DFT results

crystal	space group	system	functional	remark	result
Al2Zr6P(10-10)	No. 189	slab thickness = 6.5 Å	DFT (LDA)	-	average DOS within approximately ±0.2 eV of the Fermi level 1.476 states/eV per atom
CaInF6	Fm-3m	(001) surface, 4.3 Å film	DFT-r2SCAN	-	surface energy per unit area 0.34 J/m2
SiGeO4	Cmmm	-	PBEsol+D3	-	computed bandgap 3.03 eV
TiCoSn	Pnma	Cd substituting for Sn, 1 in 8	r²SCAN+rVV10	doubtful: the average over energy may be far from the value at the Fermi level itself, and can even change the other way	average DOS within approximately ±0.4 eV of the Fermi level 0.547 states/eV per atom
ordered LaGa0.8Al0.2	No. 123	-	DFT-PBEsol	-	second-order elastic constant C33 78.83 GPa; second-order elastic constant C44 45.06 GPa; Poisson's ratio (Hill) 0.276; aggregate compressional wave velocity V_P 3.905 km s⁻¹; transverse acoustic velocity v_T in polycrystalline form 2.174 km s⁻¹; Debye temperature (elastic) 244.1 K
ordered Hg0.25Zn0.75S	No. 6	-	mBEEF	-	computed max. energy gap near E_F 1.770 eV; computed E_LUMO − E_HOMO 1.770 eV
Ti5Rh4Pt	P4/mmm	(110) surface, 6.1 Å film	DFT-HSE06	-	average DOS within approximately ±0.2 eV of the Fermi level 0.467 states/eV per atom
Al5CuY3(10-10)	No. 189	slab thickness = 12.0 Å	PET-MAD-S 1.6 (machine-learned potential)	-	surface energy per unit area 1.44 J/m2
Ga2Al	P4/mmm	Cd substituting for Ga, 1 in 36	DFT-r2SCAN	-	average DOS within approximately ±0.4 eV of the Fermi level 0.358 states/eV per atom
Al5InAs6	No. 5	neutral indium vacancy defect, calculated in a cell of 48 atoms	DFT-PBEsol	doubtful: the moment doesn't fit the electron count, so bands are partly filled on this k-mesh	total magnetization of the cell 0.568 Bohr magnetons; largest local magnetic moment (spin contribution) 0.095 Bohr magnetons
In6Zr5Y(001)	No. 71	slab thickness = 20.0 Å	DFT (LDA)	-	computed bandgap 0.00 eV
GaCoMnNb(110)	No. 216	slab thickness = 6.2 Å	DFT-PBEsol	-	mean NN distance 2.470 Å; slab thickness between the outermost nuclei 4.373 Å; closest atom–atom distance 2.404 Å